First-principles data

r2SCAN+rVV10 predicts that orthorhombic Pd3P4S2 (Pbca) (temperature: 300) has a lattice thermal conductivity along c at 300 K by the Boltzmann equation in r2SCAN of 30.36 W/(m K).
r2SCAN gives Al2Ta6O11 (P-3m1) (temperature: 300) a lattice thermal conductivity along c at 300 K by the Boltzmann equation in r2SCAN of 17.93 W/(m K).
r2SCAN gives cassiterite (tin dioxide) (temperature: 300, grain: 20) a lattice thermal conductivity along c at 300 K by the Boltzmann equation in r2SCAN of 59.88 W/(m K). Experimentally, it has a thermal conductivity of 51.4 W/(m K) (tetragonal, single crystal, along c, 298 K, laser flash).
r2SCAN gives cubic MgCo2O4 (magnesium cobaltite) (Fd-3m) (temperature: 300) a lattice thermal conductivity along c at 300 K by the Boltzmann equation in r2SCAN of 64.32 W/(m K).
r2SCAN+rVV10 gives triclinic In2GaAlSiTe4 (P1) (temperature: 300) a lattice thermal conductivity along c at 300 K by the Boltzmann equation in r2SCAN of 4.61 W/(m K).
r2SCAN predicts that Ge4WO11 (P-1) (temperature: 300) has a lattice thermal conductivity along c at 300 K by the Boltzmann equation in r2SCAN of 16.97 W/(m K).
r2SCAN gives tetragonal CsAl3GeSb2 (P42/mmc) (temperature: 300) a lattice thermal conductivity along c at 300 K by the Boltzmann equation in r2SCAN of 1.83 W/(m K).
r2SCAN predicts that orthorhombic ZnGa2ON2 (Cmc21) (temperature: 300) has a lattice thermal conductivity along c at 300 K by the Boltzmann equation in r2SCAN of 50.14 W/(m K) and a rise in the lattice thermal conductivity in r2SCAN at 300 K with one isotope of each element of 4.8 %.
r2SCAN gives rhombohedral CsKAs (R-3m) (temperature: 300) a lattice thermal conductivity along c at 300 K by the Boltzmann equation in r2SCAN of 0.42 W/(m K).
r2SCAN predicts that chalcopyrite magnesium silicon phosphide (temperature: 300) has a lattice thermal conductivity along c at 300 K by the Boltzmann equation in r2SCAN of 26.11 W/(m K).
r2SCAN+rVV10 predicts that tetragonal Tl2BaSnSe4 (P-421c) (temperature: 300) has a lattice thermal conductivity along c at 300 K by the Boltzmann equation in r2SCAN of 0.30 W/(m K).
r2SCAN predicts that Li6LaSb3 (R-3m) (temperature: 300) has a lattice thermal conductivity along c at 300 K by the Boltzmann equation in r2SCAN of 1.56 W/(m K).
r2SCAN+rVV10 predicts that monoclinic Cs2SnSiTe4 (P21/c) (temperature: 300) has a lattice thermal conductivity along c at 300 K by the Boltzmann equation in r2SCAN of 0.23 W/(m K).
r2SCAN gives CsAgIn2Te4 (C2/c) (temperature: 300) a lattice thermal conductivity along c at 300 K by the Boltzmann equation in r2SCAN of 0.22 W/(m K).
r2SCAN gives Cu3In3Se2S4 (P-4m2) (temperature: 300) a lattice thermal conductivity along c at 300 K by the Boltzmann equation in r2SCAN of 5.59 W/(m K).
r2SCAN predicts that tetragonal Hf2(BO4)(PO4) (I-4m2) (temperature: 300) has a lattice thermal conductivity along c at 300 K by the Boltzmann equation in r2SCAN of 20.89 W/(m K).
r2SCAN predicts that orthorhombic BeSc2Se4 (Pnma) (temperature: 300) has a lattice thermal conductivity along c at 300 K by the Boltzmann equation in r2SCAN of 5.91 W/(m K).
r2SCAN gives orthorhombic ZnGaAlO4 (Imma) (temperature: 300) a lattice thermal conductivity along c at 300 K by the Boltzmann equation in r2SCAN of 23.49 W/(m K).
r2SCAN gives MgAl2O4 spinel (Fd-3m) (temperature: 300) a lattice thermal conductivity along c at 300 K by the Boltzmann equation in r2SCAN of 35.82 W/(m K). Measurements on it find a thermal conductivity of 15.1 W/(m K) (spinel, ceramic).
r2SCAN+rVV10 predicts that rhombohedral CaAl2Sb2 (R-3m) (temperature: 300) has a lattice thermal conductivity along c at 300 K by the Boltzmann equation in r2SCAN of 9.82 W/(m K).
r2SCAN gives cubic PtSbAs (P213) (temperature: 300) a lattice thermal conductivity along c at 300 K by the Boltzmann equation in r2SCAN of 17.99 W/(m K).
r2SCAN predicts that rhombohedral Cs3WMoN5 (R3c) (temperature: 300) has a lattice thermal conductivity along c at 300 K by the Boltzmann equation in r2SCAN of 0.96 W/(m K).
r2SCAN predicts that monoclinic Na2CaCrRe2B6P12 (Cm) (temperature: 300) has a lattice thermal conductivity along c at 300 K by the Boltzmann equation in r2SCAN of 5.00 W/(m K).
r2SCAN predicts that CdAsP (I212121) (temperature: 300) has a lattice thermal conductivity along c at 300 K by the Boltzmann equation in r2SCAN of 5.58 W/(m K).